Compound & Symmetry & Case & Theory & Result \\
\hline
Ba7MnAl16O32 & P1, no. 1 & - & DFT-r2SCAN & modulus of elasticity in shear 42 GPa; tensile modulus 109 GPa \\
Hf3Ti2Sb3 & P63/mcm, no. 193 & - & DFT-r2SCAN & ρ_calc 10.25 g cm⁻³; energy relative to competing phases 30 meV per atom; cohesive energy E_c 5.08 eV per atom; N(E_F) 0.80 per eV per atom \\
ordered Mg0.8Zn0.2Se & Cmc21, no. 36 & (100) slab & DFT-r2SCAN & surface energy per unit area 0.43 J/m2 \\
LaTiTaO6 & Pna21, no. 33 & - & DFT-r2SCAN & computed direct band gap 3.45 eV \\
Li2Sn(OH)6 & P21/c & - & DFT-HSE06 & computed band gap 5.95 eV \\
Sr7Mg16VO24 & P1, no. 1 & - & PBE0 & formation energy from the elements -2.68 eV per atom \\
ordered Sc0.5Al0.5N & Pmc21, no. 26 & - & DFT-r2SCAN & ρ_calc 3.42 g cm⁻³; energy relative to competing phases 197 meV per atom; cohesive energy E_c 6.01 eV per atom \\
Sr3In2P4 & Pnnm & - & DFT-HSE06 & computed direct band gap 1.33 eV; computed fundamental gap including spin–orbit effects 1.32 eV \\
enargite-type copper selenophosphate & - & H interstitial & the study of a defect (r2SCAN, against HSE06's band edges) & defect formation enthalpy at mid-gap E_F under the growth conditions most favourable to the defect 1.80 eV \\
Li5TaO5 & C2/m & Hf on Ta's site & the study of a defect (r2SCAN, along one configuration coordinate) & defect Huang-Rhys factor S 22.0; room-temperature linewidth of the acceptor emission band 0.752 eV \\
Pr5CoSb2 & Pnma, no. 62 & - & r2SCAN+rVV10 & modulus of elasticity in shear 32 GPa; tensile modulus 80 GPa \\
Na2Ti6O13 (sodium hexatitanate) & C2/m, no. 12 & neutral missing O atom & DFT-r2SCAN & ΔM_tot per vacancy 0.00 Bohr magnetons \\
CoAsS (cobalt sulfarsenide) & P213, no. 198 & neutral missing As atom, As-rich & DFT-r2SCAN & ΔE_f 3.15 eV \\
NaGa(SO4)2 & C2/m, no. 12 & - & r2SCAN+rVV10 & V/N 11.6 Å³ per atom \\
Pt2S3 & C2/m & - & r2SCAN+D4 & magnetization M 0.00 μ_B/atom \\
KSrBiWO6 & P42/nnm, no. 134 & - & DFT-r2SCAN & formation energy from the elements -2.27 eV per atom \\